- ZrP$_2$ (P6/mmm): LAK density of states within about 0.2 eV of the Fermi energy 0.513 states/eV per atom, mean Fermi velocity ⟨v$_F$⟩ 7.708 10⁵ m/s